First-principles data

r2SCAN+rVV10 predicts that an As atom (bonded to 3 Cl) of gaseous arsenic trichloride (AsCl3) (isolated molecule) has an arsenic–chlorine bond length of 2.18 angstrom.